First-principles data

crystal; symmetry; method; result; measured
wurtzite gallium monoarsenide; -; r2SCAN; "K/G 1.53; compressional wave velocity 5.05 km s⁻¹; S-wave velocity VS 2.99 km s⁻¹; Debye velocity 3.31 km s⁻¹; θD 348 K; amorphous limit of the lattice thermal conductivity 0.76 W/m·K"; "GaAs (F-43m): longitudinal speed of sound 5.09 km/s (298 K), transverse speed of sound 3.35 km/s (300 K); GaAs (cubic, F-43m): Debye temperature 344 K"
AgCdSb; F-43m, #216; r2SCAN+rVV10; "⟨V_Bader⟩(Ag) 20.0 Å3; ⟨V_Bader⟩(Cd) 20.9 Å3; ⟨V_Bader⟩(Sb) 30.3 Å3"; -
Y6Ge2SbTe3; C2/m, #12; r2SCAN+rVV10; "CIELAB lightness 66; CIE 1976 a* coordinate 1; b* (CIELAB color) 3; CIELAB chroma 3"; -
Tm5Pd2In4; Pbam, #55; r2SCAN; mean atomic volume 23.2 A^3/atom; -
TmCoIn5; P4/mmm; r2SCAN; resistivity–mean free path product along the worst axis 26.7 ×10⁻¹⁶ Ω m²; -
Ti2FeNiPd2Al2; P-4m2; r2SCAN; "⟨V_Bader⟩(Ti) 9.6 Å3; ⟨V_Bader⟩(Fe) 16.1 Å3; ⟨V_Bader⟩(Ni) 16.3 Å3; ⟨V_Bader⟩(Pd) 21.6 Å3; ⟨V_Bader⟩(Al) 8.0 Å3"; -
C32H22Cl2N2O4Pd; P-1, #2; r2SCAN+rVV10; [10−1] hole mass 4.7 mₑ; -
Y8NiTe4Se3; R-3m, #166; r2SCAN+rVV10; "wavelength of the dip in R(λ) 530 nm; reflectivity at the dip 20 %"; -